Calculated properties

At the PBE level, K2CuAs (space group #63) (-1.5% biaxial strain parallel to (001)) (remark: without LO-TO splitting) shows a top optical phonon of 268 cm⁻¹.
According to MACE-MPA-0 (machine-learned potential), Zn3WN4 (space group #4) has a volume of 12.9 Å³ per atom.
According to PBE, PbCaFeTaO6 (space group #216) (pressure: 6 GPa) (remark: doubtful) has a lattice constant a of 7.740 Å, a density of 8.310 g/cm³, a mean distance to the nearest neighbour of 2.071 Å, a shortest distance from O to its first shell of neighbours of 1.894 Å, a longest distance from O to its first shell of neighbours of 1.975 Å and a change in volume of -3.030 %.
At the PET-OMat-S (machine-learned potential) level, WReS3Se (space group #156) (remark: doubtful: it includes the strain energy of another functional's geometry) shows an energy of formation of -0.45 eV per atom.
According to PBEsol, Ba2Mn3As2O2 (space group #139) (remark: not the ground state) has a theoretical band gap of 0.00 eV.
According to rev-vdW-DF2, WMo3Te8 (space group Pmm2) (remark: doubtful) has a mean electron mass of 0.47 electron masses.
At the GW (G0W0@PBE) level, tetragonal zinc difluoride (+1.6% strain applied along the [100] axis) shows a theoretical band gap of 6.85 eV. In experiments on unstrained ZnF2 (P42/mnm), the band gap is 7.0 eV.
According to PBEsol, GaSb (gallium antimonide) (space group #123) (remark: doubtful: the k-mesh, or the interpolation on it, may be too coarse) has a lowest optical phonon at the zone centre (negative if imaginary) of 34.78 cm⁻¹.
At the PET-MAD-S 1.6 (machine-learned potential) level, BeY3PS4 (space group #215) (-3% biaxial strain parallel to (001)) shows an energy relative to the unstrained cell of 11.39 meV/atom and a mean in-plane stress, positive in tension of -2.764 GPa.
At the LDA level, L12 Ni3Pt (space group Pm-3m) shows a density of states within about 0.2 eV of the Fermi level of 1.762 states/eV per atom, a mean Fermi velocity of 2.407 10⁵ m/s, a spin polarisation near the Fermi level of -46.94 % and a largest spin moment on one atom of 0.531 μB.
At the HSE06@PBE level, ordered W0.25Mo0.75Se2 (space group #187) (+1% strain applied along the [1-100] axis) shows a theoretical band gap of 1.16 eV.
At the PBEsol level, Cu3In3Sb2 (space group #25) (remark: doubtful: it includes the strain energy of another functional's geometry) shows an energy of formation of 0.12 eV per atom.
At the PBE level, SnSi4C5 (space group R3m) (at 3 GPa) shows a lattice constant a of 3.177 Å, a lattice constant c of 39.22 Å, a density of 4.229 g/cm³, a mean distance to the nearest neighbour of 1.901 Å, a shortest distance from C to its first shell of neighbours of 1.842 Å and a longest distance from C to its first shell of neighbours of 2.058 Å.
According to revPBE, TaCr4CN4 (space group #156) has a density of states within about 0.2 eV of the Fermi level of 0.590 states/eV per atom.
According to PET-OMat-S (machine-learned potential), WPtPd2Si4 (space group #6) (remark: without LO-TO splitting) has a top optical phonon of 385 cm⁻¹.
According to r2SCAN+D3(BJ)-ATM, W3MoS7Se (space group #156) (remark: doubtful) has a mean electronic relative permittivity of 11.70.